First-principles data

formula & symmetry & theory & incompressibility [GPa] \\
\hline
MgZrIrAl & F-43m & r2SCAN & 151 \\
Al$_{5}$GaNP$_{3}$As$_{2}$ & Pm & PBEsol & 87 \\
Ga$_{2}$AlAs$_{3}$ & C222 & PBEsol & 70 \\
Y$_{2}$Ta$_{2}$Rh$_{3}$ & R$\bar{3}$m & MACE-MPA-0 (machine-learned potential) & 73 \\